Calculated properties

Formula & Case & Functional & Remark & Bond length C-H [Å] & Bond length C-Si [Å] & Height above the adsorbate-free surface's top heavy atom [Å] \\
\hline
α-cristobalite SiO$_{2}$ (101) with a trimethylsiloxy grafting density of 2.4 nm⁻² and a surface OH density of 2.4 nm⁻² & C atom (in C3H9Si; bonded to 3 H and Si; one of 3 alike) of the adsorbed product of the step O-H* + SiMe3(NMe2) → O-SiMe3* + HNMe2, coverage 0.61 per nm² & r²SCAN+rVV10 & one of several forms of this termination; the product may have lower forms & 1.09 & 1.86 & -0.9 \\